First-principles data

reaction RuO(cymene)* → Ru(cymene)* + O* on Ru(10-15) precovered with 8.9 O per nm², 1.69 nm² cell, cymene: p-cymene by r2SCAN+rVV10//rev-vdW-DF2 (remark: the same calculation in rev-vdW-DF2 missed its lab check on clean surfaces' barriers; the layer rearranges into a lower form than its reference; the layer has a lower arrangement that the search missed; the search may have missed a lower arrangement of the layer) -> activation barrier for the back reaction starting from separately adsorbed products 1.32 eV
bare Cu(100) surface, surface Cu atom (bonded to 8 Cu, and to Cl of the adsorbate; 0.1 Å above the adsorbate-free surface's top heavy atom; one of 6 alike) beside reacted SiCl4 (split into Cl3Si (on Cu) and Cl (on Cu)), adsorbed at a surface density of 0.99 × 10¹⁴ per cm² by r2SCAN on r2SCAN+rVV10 geometries (remark: other products may be lower) -> atoms-in-molecules (AIM) charge on Cu in the ground state 0.13 e, net Bader charge of the core-ionized copper atom, core-hole charge included 0.62 e, spread of the Cu 2p3/2 initial-state shifts across like atoms (highest minus lowest) 0.06 eV